First-principles data

## SrCaPt4Sb4 in P4mm
DFT-PBEsol results
density of states within about 0.2 eV of the Fermi level: 0.500 states/eV per atom

## Zr4AgC2Bi in P-6m2
DFT-HSE06 results
density of states within about 0.2 eV of the Fermi level: 0.408 states/eV per atom